We ran AM05 on ThCr2Si2-type BaCu2S2 (uniaxial [110] strain of +1.5%) and found that its theoretical direct band gap is 0.428 eV. Experimentally, unstrained BaCu2S2 (α, Pnma) has a band gap of 2.3 eV. When CrB-type YSi (shear strain of +1.5% between the [001] and [010] directions) is calculated with rMGGAC, the theoretical VBM–CBM gap is 0.0 eV. In the lab, unstrained YSi (Cmcm) shows a band gap of 0 eV (metallic, no gap).